Calculations on CaLaMnNbO6 in Pc with hybrid DFT (HSE06) yield a calculated band gap of 3.41 eV.
With DFT (r2SCAN), we obtain for ZrVGe (zirconium vanadium germanide) in P4/nmm a field gradient's asymmetry (Ge) of 0.00, a quadrupole coupling size (Ge) of 3.31 MHz and a highest NQR line (Ge) of 0.551 MHz.
Calculations on intermetallic LaMgAl in P6₃/mmc with DFT (r2SCAN) yield a mean Bader charge (La) of 0.98 e, a mean Bader charge (Mg) of 1.03 e and a mean Bader charge (Al) of -2.01 e.
With r2SCAN+rVV10 shifted to the HSE06 gap, we obtain for C₃H₈N₄O₂S in P2₁/c a refractive index at 589 nm (at 51° from c) of 1.63, a refractive index at 589 nm (along b) of 1.70 and a refractive index at 589 nm (at 25° from a) of 1.94.
Calculations on Na₄BaO₃ (sodium barium oxide) in Cc with r2SCAN shifted to the HSE06 gap yield an onset of direct absorption at 1 per μm of 3.30 eV, a calculated onset above band gap of 0.30 eV, an onset of direct absorption at 10 per μm of 4.02 eV, a direct absorption at 589 nm of 0.00 per μm and an efficiency of an ideal solar cell 0.5 μm thick by direct absorption of 2.5 %.
Calculations on Cs2PuBr6 in Fm-3m with r2SCAN+U yield a magnetic moment of 0.00 μB/atom.
With r2SCAN+rVV10, we obtain for AgI2Cl4 in Imm2 a nearest neighbours (I–Cl) of 2.47 Å and a nearest neighbours (Ag–Cl) of 2.48 Å.
Calculations on TaWMo2 in Immm with DFT (r2SCAN) yield a field gradient Vzz (Mo) of -1.09 ×10²¹ V/m², a field gradient's asymmetry (Mo) of 0.81, a quadrupole coupling size (Mo) of 0.582 MHz and a highest NQR line (Mo) of 0.159 MHz.
Calculations on KMnBrCl2 in P4/mmm with r2SCAN+U+rVV10 yield an electrons per atom (filled shells, K 3p) of 6.0, a band centre from the valence band top (filled shells, K 3p) of -12.24 eV, an electrons per atom (filled shells, Mn 3d) of 5.2, a band centre from the valence band top (filled shells, Mn 3d) of -2.57 eV, an electrons per atom (filled shells, Br 4p) of 5.7 and a band centre from the valence band top (filled shells, Br 4p) of -1.45 eV.
Calculations on intermetallic V₄Mn₅Ga in P4/mmm with DFT (r2SCAN) yield a field gradient Vzz (Ga) of -4.46 ×10²¹ V/m², a field gradient's asymmetry (Ga) of 0.00, a quadrupole coupling size (Ga) of 18.5 MHz and a highest NQR line (Ga) of 9.23 MHz.
Calculations on FeCoPt2 in I4/mmm with DFT (r2SCAN) yield an interband ε2 (0.5 eV) of 8.9, an interband ε2 (0.75 eV) of 14, an interband ε2 (1 eV) of 19, an interband ε2 (1.25 eV) of 30, an interband ε2 (1.5 eV) of 33 and an interband ε2 (2 eV) of 32.
With DFT (r2SCAN), we obtain for intermetallic Ni₃AuGa₂ in P4/mmm a reflectance (450 nm) of 44 %, a reflectance (550 nm) of 54 %, a reflectance (633 nm) of 60 % and a reflectance (650 nm) of 61 %.